Simulation summary

Calculations on one Cu atom on free-standing monolayer 1T-ZrS2 with one S vacancy in the upper face (where it lands from below) with r2SCAN+rVV10 (remark: the spin state depends on the k-mesh) yield a m_Hirshfeld(Cu) of 0.01 μ_B and a total magnetization of 1 μ_B.
Calculations on one Cu atom on free-standing graphene with a four-atom hole (one C and its three neighbours) (where it lands) with r2SCAN+rVV10 (remark: the spin state depends on the k-mesh) yield a m_Hirshfeld(Cu) of 0.00 μ_B and a total magnetization of 0 μ_B.
With r2SCAN+rVV10, we obtain for one Cu atom on free-standing monolayer 1T-HfS2 with one S vacancy in the upper face (at the transition state for passing through) (remark: the spin state depends on the k-mesh) a m_Hirshfeld(Cu) of 0.00 μ_B and a total magnetization of 1 μ_B.